Computed values

LDA run on ZrTaN₂ (100) in P4/mmm finished: surface energy σ = 2.38 J/m^2
RPBE run on Pd₁₃B₂ (11̄0) in P1̄ finished: surface energy σ = 1.23 J/m^2
r2SCAN+rVV10 run on CrB-type ZrPt finished: net magnetic moment μ = 0.00 μB per atom
r2SCAN run on TlBC₄N₄ in I4₁/a finished: ρ = 2.98 g cm⁻³, ΔE vs. competing phases = 487 meV/atom, cohesive energy = 5.58 eV atom⁻¹ [experimental value: density 2.895 g/cm³ (tetragonal, calculated from X-ray cell)]
Boltzmann equation in r2SCAN run on Er2AlTe in Cmcm, temperature: 300 (remark: without scattering by electrons; metallic, and in good metals electrons carry most of the heat; the lattice part leaves out scattering by electrons, so may be too high) finished: average κL at 300 K (BTE, r2SCAN) = 6.92 W/(m·K), lowest directional κL at 300 K (r2SCAN, phonon BTE) = 3.81 W/(m·K), κL anisotropy (max/min) at 300 K from the r²SCAN phonon BTE = 2.26
r2SCAN+rVV10 run on ScHfSb in P4/nmm finished: shear modulus = 42 GPa, E = 110 GPa
r2SCAN run on LaGeSi in I41md finished: ρ = 5.78 g cm⁻³, ΔE vs. competing phases = 33 meV/atom, cohesive energy = 4.86 eV atom⁻¹, DOS at the Fermi level = 0.49 per eV per atom
PBEsol run on Y₆Pd₂Zn in Immm finished: cell volume per atom = 25.0 Å³ per atom